First-principles data

- freestanding (100) film of cubic-phase CeO2 (fluorite, space group Fm-3m) with a thickness of 6 cation layers, 1 substitutional (NH)_O per 29 Å² of each surface: r2SCAN+rVV10 (remark: not checked against measurements) change from the bulk in the spacing between cation layers 1 and 2 (counted from the surface, mean of both faces) 0.0 %, change from the bulk in the spacing between cation layers 2 and 3 (counted from the surface, mean of both faces) 0.2 %, change from the bulk in the spacing between cation layers 3 and 4 (counted from the surface, mean of both faces) 0.1 %
- unsupported (11-20)-oriented slab of 8 cation layers from the P-3m1 hexagonal polymorph of La2O3, Miller indices referred to a 3.9 × 3.9 × 6.1 Å cell, 2 H2O adsorbed per 41 Å² surface cell on each side: r2SCAN+rVV10 (remark: not checked against measurements) change from the bulk in the spacing between cation layers 1 and 2 (counted from the surface, mean of both faces) 6.2 %, change from the bulk in the spacing between cation layers 2 and 3 (counted from the surface, mean of both faces) -0.9 %, change from the bulk in the spacing between cation layers 3 and 4 (counted from the surface, mean of both faces) 1.2 %, change from the bulk in the spacing between cation layers 4 and 5 (counted from the surface, mean of both faces) -1.0 %
- freestanding ZnO thin film with (0001) orientation and 6 cation layers derived from the wurtzite structure (P63mc), 2×2 cell (36 Å²), adsorbed ion pairs at 4 per cell, Cl⁻ on the positive face, H⁺ on the negative face: r2SCAN+rVV10 (remark: not checked against measurements) change from the bulk in the spacing between cation layers 1 and 2 (counted from the polarization's positive face) 1.2 %, change from the bulk in the spacing between cation layers 2 and 3 (counted from the polarization's positive face) 0.2 %, change from the bulk in the spacing between cation layers 3 and 4 (counted from the polarization's positive face) 0.3 %, change from the bulk in the spacing between cation layers 4 and 5 (counted from the polarization's positive face) 0.3 %, change from the bulk in the spacing between cation layers 5 and 6 (counted from the polarization's positive face) 0.1 %
- freestanding Hf0.5Zr0.5O2 membrane with (011) faces and 8 cation layers, derived from the monoclinic P21/c polymorph, hafnium planes alternating with zirconium planes, each surface having 3 oxygen atom(s) per 38 Å² cell replaced with 2 fluorine atoms apiece: r2SCAN+rVV10 (remark: not checked against measurements) change from the bulk in the spacing between cation layers 1 and 2 (counted from the surface, mean of both faces) 4.4 %, change from the bulk in the spacing between cation layers 2 and 3 (counted from the surface, mean of both faces) -2.8 %, change from the bulk in the spacing between cation layers 3 and 4 (counted from the surface, mean of both faces) 5.7 %, change from the bulk in the spacing between cation layers 4 and 5 (counted from the surface, mean of both faces) -3.2 %
- (110)-cut slab of alpha-PbO2-type TiO2 (Pbcn) with 4 cationic layers and vacuum on both sides, Miller indices referred to a 4.5 × 5.5 × 4.9 Å cell, 3 H2O adsorbed per 35 Å² surface cell on each side: r2SCAN+rVV10 (remark: not checked against measurements; some molecules are loosely bound and turn easily; sensitive to the arrangement of H) change from the bulk in the spacing between cation layers 1 and 2 (counted from the face with the higher vacuum level) 0.0 %, change from the bulk in the spacing between cation layers 2 and 3 (counted from the face with the higher vacuum level) 0.1 %, change from the bulk in the spacing between cation layers 3 and 4 (counted from the face with the higher vacuum level) 0.1 %